DFT results

LDA predicts that the (10-10) surface plane of Au7Ag2 [P-31m] (8.6 Å thick film) has a work function of 5.02 eV.